[r2SCAN] Ga₇Pt₃ (space group No. 229): formation energy from the elements = -0.56 eV/atom